1. C$_{10}$H$_{10}$ClNO$_{4}$ [P2$_{1}$/m, No. 11]: r²SCAN+rVV10 mean Bader charge (C) 0.36 e, mean Bader charge (H) 0.28 e, mean Bader charge (O) -1.25 e, mean Bader charge (N) -1.20 e, mean Bader charge (Cl) -0.24 e
2. LuOBr (lutetium oxide bromide) [R$\bar{3}$m, No. 166]: r²SCAN+rVV10 mean Bader charge (Lu) 2.13 e, mean Bader charge (O) -1.43 e, mean Bader charge (Br) -0.70 e
3. HfZrRuRh [F-43m]: r2SCAN mean Bader charge (Hf) 1.55 e, mean Bader charge (Zr) 1.58 e, mean Bader charge (Ru) -1.60 e, mean Bader charge (Rh) -1.54 e
4. MgBa$_{4}$Sb$_{3}$O$_{12}$ [Im$\bar{3}$m, No. 229]: r2SCAN mean Bader charge (Ba) 1.59 e, mean Bader charge (Mg) 1.77 e, mean Bader charge (Sb) 2.82 e, mean Bader charge (O) -1.38 e
5. HfUN$_{2}$ [R$\bar{3}$m, No. 166]: r2SCAN mean Bader charge (U) 1.50 e, mean Bader charge (Hf) 2.19 e, mean Bader charge (N) -1.84 e
6. CdO (cadmium(II) oxide) [R3m, No. 160]: r2SCAN mean Bader charge (Cd) 1.21 e, mean Bader charge (O) -1.21 e
7. CuAgY$_{2}$O$_{4}$ [P$\bar{6}$m2, No. 187]: r2SCAN mean Bader charge (Ag) 0.48 e, mean Bader charge (Y) 2.23 e, mean Bader charge (Cu) 0.55 e, mean Bader charge (O) -1.37 e
8. ZrCo2Zn20 [Fd-3m]: r2SCAN mean Bader charge (Zr) 1.42 e, mean Bader charge (Co) -0.43 e, mean Bader charge (Zn) -0.03 e
9. AlTi7N8 [Fm-3m]: r2SCAN mean Bader charge (Al) 2.54 e, mean Bader charge (Ti) 1.83 e, mean Bader charge (N) -1.92 e
10. WZnF$_{6}$ [R$\bar{3}$, No. 148]: r²SCAN+U mean Bader charge (Zn) 1.57 e, mean Bader charge (W) 2.78 e, mean Bader charge (F) -0.73 e
11. Cs [Fm-3m]: r2SCAN mean Bader charge (Cs) 0.02 e
12. LaNi5Ge2 [Immm]: r2SCAN mean Bader charge (La) 1.49 e, mean Bader charge (Ni) -0.22 e, mean Bader charge (Ge) -0.20 e